First-principles data

Compound & Symmetry & Method & Absorption of a small sphere in water (400 to 700 nm) [μm²/μm³] & Absorption of a small sphere in water (700 to 1350 nm) [μm²/μm³] \\
\hline
Zr$_4$Rh$_3$Ge & #6 & DFT-r2SCAN & 12 & 3.9 \\
BaZn$_2$ & #12 & DFT-r2SCAN & 23 & 6.1 \\